formula  system  method  energy relative to the unstrained cell [meV/atom]  mean in-plane stress, positive in tension [GPa]
chalcopyrite ZnSiSb$_2$  biaxially strained by -0.5% in the (100) plane  DFT (r2SCAN)  0.404  -0.477